Simulation summary

r²SCAN run on PuRe2SiC (space group Cmcm) finished: atomic volume = 15.7 Å^3/atom
r2SCAN+rVV10 run on Cs3LiPu2Br9 (space group P-3m1) finished: atomic volume = 36.1 Å^3/atom
r²SCAN run on Pd5Si (space group Cm) finished: atomic volume = 14.6 Å^3/atom
r2SCAN+U run on LaNiPuO6 (space group P-31c) finished: atomic volume = 14.2 Å^3/atom
r2SCAN+U run on BaLa4Cr4TiO15 (space group C2/c) finished: atomic volume = 11.9 Å^3/atom
r²SCAN run on La2Pt4AuGe3 (space group P-4m2) finished: atomic volume = 20.0 Å^3/atom
r²SCAN run on Hf4MnPd15 (space group P4/mmm) finished: atomic volume = 15.6 Å^3/atom
r2SCAN+rVV10 run on Sr2SnBi2 (space group Immm) finished: atomic volume = 34.2 Å^3/atom
r²SCAN run on Pd12AgBi3 (space group P4/mmm) finished: atomic volume = 16.8 Å^3/atom
r²SCAN run on BiScOsO6 (space group P-31c) finished: atomic volume = 13.1 Å^3/atom
r2SCAN+U+rVV10 run on Na2HgMnI6 (space group R3) finished: atomic volume = 35.8 Å^3/atom
r²SCAN run on LaNiGa2 (space group Cmmm) finished: atomic volume = 19.7 Å^3/atom